DFT results

| Crystal | Space group | Case | Method | Surface relaxation Δz of the outer Pd atoms (relative to the slab center, outward positive) [angstrom] |
|---|---|---|---|---|
| CaPd5 (10-11) surface | P6/mmm, #191 | terminated by a half-occupied layer of Pd over Pd and CaPd2 | r2SCAN | -0.03 |